Within r2SCAN+rVV10, NaRbSe in P4/nmm is found to have an E(VB) − E(VB−1) of 0.00 eV.
Within r2SCAN+SOC, Sr2SnSbP in P21/m is found to have a r2SCAN band gap with spin-orbit coupling of 0.64 eV.
FeGeMnTa in F-43m was studied in r²SCAN, where its K_0 equals 253 GPa.
CoTe4Ti2 in C2/m was studied in r²SCAN, where its magnetization equals 0.21 T and its P(E_F) equals 99 %.
Within r2SCAN shifted to the HSE06 gap, BaGeH2O4 in Cc is found to have a long-wavelength limit of the optical refractive index n_∞ of 1.68, an ε_inf of 2.83, an optical constant n at 589 nm of 1.70, a static electronic birefringence of 0.023, a birefringence Δn at 589 nm of 0.024 and an Abbe number V_d of 56.
Within r²SCAN, Ba2PN3 in Cmcm is found to have a m_h* along c of 0.73 mₑ, a hole effective mass along b of 1.2 mₑ and a m_h* along a of 12 mₑ.
Within r²SCAN, Ag5Mg2Pd in Pbam is found to have a wavelength of the dip in reflectivity of 430 nm and a R_min at the reflectivity dip of 40 %.
Within r2SCAN+rVV10, PuRb4Te8Y3 in R-3m is found to have a maximum integrated spin magnetization within an atomic sphere of 4.97 μB.